First-principles data

gas-phase dissociative electron attachment e⁻ + Cr(CO)4(CNMe) → Cr(CO)4 + CNMe⁻ (as loosely held pieces), CNMe: methyl isocyanide | ωB97M-V//ωB97X-D3(BJ) (remark: not checked against measurements) | 0 K thermochemical threshold energy: 1.96 eV
GaN, Fe on the Ga site complexed with Li on the Ga site, charge +1, spin 3, about Cs symmetry, nucleus: Li with 4 N at 1.97 to 2.20 Å, part of the defect, 3.09 Å from the atom with the most spin | DD-PBE0 on HSE06 geometries (remark: may be spin-contaminated) | isotropic hyperfine constant a(⁷Li): 0.41 MHz | anisotropic ⁷Li hyperfine constant b (A∥ = a + 2b): -0.35 MHz | CQ(⁷Li): 0.25 MHz | net unpaired spin inside the atomic Voronoi polyhedron: 0.065 electrons
a-SiO2 with 4.1 F atoms/nm², etch step (*O)2SiF2 + HF(g) → (*O)SiF3 + *OH (HF breaking the Si-O back bond; once the site has reacted with 1 HF), at the Si that starts bonded to F at 1.56, F at 1.57, O at 1.60 and O at 1.60 Å, whose 1.60 Å bond breaks, 1.45 nm² cell | HSE06-D3(BJ)//r2SCAN+rVV10 (remark: r2SCAN+rVV10 missed its lab check on barriers; one patch of a glass that a learned potential made; one site of one small amorphous model; the surface is metastable, as it has a lower form) | activation energy Ea with respect to the adsorbed reactant state: 1.19 eV | TS energy relative to isolated reactants: 0.88 eV | Ea (reverse): 1.21 eV | effective activation energy Ea,eff (greatest rise from any state to any later state): 1.19 eV
diamond cubic Si (Fd-3m), Bi on Si's site next to interstitial Si, net spin 1 μB at charge 0 and 0 μB at charge -1 | DD-r2SCAN (remark: it has rearranged away from the named sites) | acceptor ionization energy (−/0): 0.91 eV | Ec − ε(−/0): 0.24 eV